Simulation summary

* CaLa2RhO6 (R-3), -0.75% biaxial strain in the (0001) plane: HSE06 hybrid DFT net magnetization 0.1 Bohr magnetons per atom
* Nb₂VC (P6₃/mmc, #194): r2SCAN+SOC net magnetization 0.5 Bohr magnetons per atom
* CrOCl, sheet, +1% uniaxial strain in its plane, at right angles to a shortest lattice vector, other dimensions held: DFT (PBEsol) net magnetization 1.0 Bohr magnetons per atom
* L12 FePd₃ (Pm-3m, #221), at 5 GPa: r2SCAN+SOC net magnetization 1.1 Bohr magnetons per atom [lab value: FePd3 (Cu3Au type, Pm-3m) at ambient pressure: saturation moment per atom = 1 μB (approximate value)]